compound & symmetry & case & theory & volume [Å^3/atom] \\
\hline
Pt2MoO7 & #14 & - & GGA-PBEsol & 11 \\
PmP2O6Br & #2 & - & r2SCAN+rVV10 & 14 \\
NiAl3SiN5 & Pbam & no spin & r²SCAN & 10 \\
KSrCl3 & #62 & treated as non-magnetic & r2SCAN+U & 32 \\